DFT results

Q: What does PBEsol+SOC give for the (001) surface of SrPo (Fm-3m) (10.1 Å film)?
A: The electron affinity is 2.71 eV.